Simulation summary

crystal  symmetry  system  method  remark  result
Cr6Ni16Si7  Fm-3m  -  r2SCAN with spin–orbit coupling  -  orbital moments (spins along c, Cr) -0.004 μB; orbital moments (spins along a, Cr) -0.006 μB
MnNi2Pt  I-4m2  -  r2SCAN with spin–orbit coupling  -  orbital moments (spins along c, Mn) 0.030 μB; orbital moments (spins along [110], Mn) 0.034 μB
rhombohedral lanthanum aluminate  -  F_O–Mg_Al complex  HSE  a level of F_O–Mg_Al may be missing  transition level above valence band (+2/+1) 0.09 eV; transition level below conduction band (+2/+1) 5.37 eV; transition level above valence band (+1/0) 0.21 eV; transition level below conduction band (+1/0) 5.25 eV
LaPtCuGe2  P4/nmm  -  r²SCAN  -  field gradient Vzz (Pt) -4.44 ×10²¹ V/m²; field gradient's asymmetry (Pt) 0.00
YCr3Fe9  Imm2  -  r2SCAN with spin–orbit coupling  -  magnetic anisotropy constant 0.22 MJ/m³; magnetic anisotropy energy 0.020 meV per magnetic atom; magnetic anisotropy field 0.45 T; magnetic hardness parameter 0.43; bound on the energy product 283 kJ/m³
CuAu-ordered GaSb0.5As0.5  -  Va_Sb  HSE  -  transition level above valence band (+1/-1) 0.20 eV; transition level below conduction band (+1/-1) 0.46 eV
LaAuAs  P63/mmc  197Au Mössbauer spectrum  r²SCAN  -  quadrupole splitting (Au) -0.55 mm/s; field gradient Vzz (Au) -5.21 ×10²¹ V/m²; field gradient's asymmetry (Au) 0.00
NbW7  P4/mmm  -  r²SCAN  -  permittivity at 633 nm (ε1) -0.38
cubic TiW (100) [bcc (100)]/orthorhombic Sr3GeO (010) junction  -  -  r2SCAN+rVV10  this method failed a lab check: work of separation  work of separation 1.23 J/m²
MgHf2CoIr2Al2  P-4m2  -  r²SCAN  -  field gradient's asymmetry (Al) 0.11
Fe3NiB2  Fmm2  -  r2SCAN with spin–orbit coupling  -  magnetic anisotropy constant 0.072 MJ/m³; magnetic anisotropy energy 0.0081 meV per magnetic atom
SO3  P21/c  at 300 K  r2SCAN+rVV10  -  lattice thermal conductivity (b) 6.4 W/(m K)
Ba3CaZn2  P4/mmm  -  r²SCAN  -  states at Fermi level 0.81 per eV per atom; unenhanced Sommerfeld coefficient 11.52 mJ/(mol K²)
CoAu2Zn8  Immm  197Au Mössbauer spectrum  r²SCAN  -  quadrupole splitting (Au) 1.26 mm/s; field gradient Vzz (Au) 11.4 ×10²¹ V/m²; field gradient's asymmetry (Au) 0.47
Eu2IrGa3  P63/mmc  -  r²SCAN  -  field gradient Vzz (Ir) -4.85 ×10²¹ V/m²; field gradient's asymmetry (Ir) 0.34
La3IrAl3Ge2  P-62m  193Ir Mössbauer spectrum  r²SCAN  -  quadrupole splitting (Ir) 0.13 mm/s; field gradient Vzz (Ir) 0.83 ×10²¹ V/m²; field gradient's asymmetry (Ir) 0.00
La3AuGa2  P4/mmm  197Au Mössbauer spectrum  r²SCAN  -  quadrupole splitting (Au) -0.24 mm/s; field gradient Vzz (Au) -2.27 ×10²¹ V/m²; field gradient's asymmetry (Au) 0.00
Y3ONS2  C2/m  Y-site Mn, site 4i at 0.39 0 0.06  r2SCAN with HSE06 band edges  -  unpaired electrons (charge +3) 1
CaLaAg  I4mm  -  r²SCAN  -  volume 31.6 Å³/atom
RuPt6Zn  P4/mmm  -  r²SCAN  -  Curie temperature 311 K; mean field temperature 607 K; Curie Weiss temperature 147 K
diamond (carbon)  -  As_C–As_C complex  HSE  -  binding energy (positive if they attract) (Fermi level at the valence band's top) -3.20 eV; binding energy (positive if they attract) (Fermi level at mid-gap) -3.20 eV
MnZn15  P-6m2  -  r²SCAN  -  Young's modulus 111 GPa; universal anisotropy index 0.07
ThB2O5  C2/c  T = 300 K  r²SCAN  -  four phonon percent of heat carrying phonons scattering 9; tunnelling percent of conductivity 16
CdZn2S3  Cc  -  r²SCAN  -  rms displacement at 298 K (S, a) 0.097 Å; rms displacement at 298 K (S, b) 0.096 Å; rms displacement at 298 K (S, c) 0.098 Å
SnSe2/BiTeI vdW heterojunction  -  -  r2SCAN+rVV10 with HSE06 band edges  -  electron barrier from the lower sheet into the upper 0.295 eV
CoNi2AuN  P4/mmm  197Au Mössbauer spectrum  r²SCAN  -  quadrupole splitting (Au) -0.53 mm/s; field gradient Vzz (Au) -5.00 ×10²¹ V/m²; field gradient's asymmetry (Au) 0.00
Ti4Mn3Rh  Pmmm  -  r2SCAN with spin–orbit coupling  -  magnetic anisotropy constant 0.15 MJ/m³; magnetic anisotropy energy 0.034 meV per magnetic atom
NiMnTeS  R3m  -  r2SCAN with spin–orbit coupling  -  orbital moments (spins along c, Ni) 0.029 μB; orbital moments (spins along c, Mn) 0.012 μB; orbital moments (spins along c, Te) 0.002 μB; orbital moments (spins along a, Mn) 0.008 μB
La3Ga5O12 (lanthanum gallium garnet)  Ia-3d  -  r²SCAN  -  hole polaron mass 15 m_e
tetragonal XeF2 (101)/tetragonal ZnGa2Se4 (001) junction  -  -  r2SCAN+rVV10  -  work of separation 1.39 J/m²
KNiCoF6  C2  -  r2SCAN+U  -  electron mass (along a) 39 m_e
Zr3Mn2Fe  P4/mmm  -  r2SCAN with spin–orbit coupling  -  orbital moments (spins along c, Mn) -0.010 μB; orbital moments (spins along c, Fe) 0.037 μB; orbital moments (spins along a, Mn) -0.003 μB; orbital moments (spins along a, Fe) 0.036 μB